Calculated properties

NbMoH<sub>4</sub> (P4/mmm)
functional: r2SCAN
phonon-limited electrical resistivity at 300 K in the lowest-resistivity direction: 17.89 uOhm cm

CaNiBN (P4/nmm)
functional: PBEsol
phonon-limited electrical resistivity at 300 K in the lowest-resistivity direction: 31.07 uOhm cm
resistivity anisotropy ρ<sub>max</sub>/ρ<sub>min</sub>: 4.27
phonon-limited electrical resistivity at 77 K from the Ziman formula: 2.73 uOhm cm
relative temperature coefficient of the electron-phonon resistivity, d(ln ρ)/dT, at 300 K: 0.48 % per K
Drude scattering time τ at 300 K: 21.1 fs
DFT-PBEsol intraband plasma frequency: 2.36 eV

ZrTiInC (P-6m2)
functional: PBEsol
phonon-limited electrical resistivity at 300 K in the lowest-resistivity direction: 9.99 uOhm cm
resistivity anisotropy ρ<sub>max</sub>/ρ<sub>min</sub>: 5.40
phonon-limited electrical resistivity at 77 K from the Ziman formula: 1.61 uOhm cm
relative temperature coefficient of the electron-phonon resistivity, d(ln ρ)/dT, at 300 K: 0.40 % per K
Drude scattering time τ at 300 K: 27.7 fs
DFT-PBEsol intraband plasma frequency: 3.59 eV

LiLaPbSi (Cmcm)
functional: PBEsol
phonon-limited electrical resistivity at 300 K in the lowest-resistivity direction: 15.84 uOhm cm
resistivity anisotropy ρ<sub>max</sub>/ρ<sub>min</sub>: 7.38
phonon-limited electrical resistivity at 77 K from the Ziman formula: 4.47 uOhm cm
relative temperature coefficient of the electron-phonon resistivity, d(ln ρ)/dT, at 300 K: 0.36 % per K
Drude scattering time τ at 300 K: 19.1 fs
DFT-PBEsol intraband plasma frequency: 3.20 eV

Sr<sub>4</sub>AlGe<sub>3</sub> (Pmm2)
functional: r2SCAN
phonon-limited electrical resistivity at 300 K in the lowest-resistivity direction: 29.17 uOhm cm
resistivity anisotropy ρ<sub>max</sub>/ρ<sub>min</sub>: 30.76
ρ<sub>ph</sub>(77 K) from Ziman's formula with r2SCAN: 8.78 uOhm cm
temperature coefficient of the phonon-limited resistivity at 300 K in r2SCAN: 0.36 % per K
r2SCAN Drude scattering time τ at 300 K: 20.4 fs
ħω_p (r²SCAN): 2.17 eV

LiPt (P6<sub>3</sub>/mmc)
functional: PBEsol
phonon-limited electrical resistivity at 300 K in the lowest-resistivity direction: 3.31 uOhm cm
resistivity anisotropy ρ<sub>max</sub>/ρ<sub>min</sub>: 4.02
ρ(300 K) for 8 nm × 8 nm wire: 7.6 uOhm cm

LaOs<sub>2</sub>Si<sub>2</sub> (I4/mmm)
functional: PBEsol
phonon-limited electrical resistivity at 300 K in the lowest-resistivity direction: 10.85 uOhm cm
resistivity anisotropy ρ<sub>max</sub>/ρ<sub>min</sub>: 2.29
phonon-limited electrical resistivity at 77 K from the Ziman formula: 2.79 uOhm cm
relative temperature coefficient of the electron-phonon resistivity, d(ln ρ)/dT, at 300 K: 0.37 % per K
Drude scattering time τ at 300 K: 14.7 fs
DFT-PBEsol intraband plasma frequency: 4.37 eV

CsPt<sub>4</sub>P<sub>2</sub> (Cmmm)
functional: PBEsol
phonon-limited electrical resistivity at 300 K in the lowest-resistivity direction: 24.93 uOhm cm
resistivity anisotropy ρ<sub>max</sub>/ρ<sub>min</sub>: 8.26
phonon-limited electrical resistivity at 77 K from the Ziman formula: 7.31 uOhm cm
relative temperature coefficient of the electron-phonon resistivity, d(ln ρ)/dT, at 300 K: 0.36 % per K
Drude scattering time τ at 300 K: 14.5 fs
DFT-PBEsol intraband plasma frequency: 2.95 eV